First-principles data

BEEF-vdW run on Sr2Pt4NiGe3 [No. 115], neutral strontium self-interstitial (Sr_i), periodic cell with 30 atoms finished: N(E) within ~0.4 eV of EF = 0.500 states/eV per atom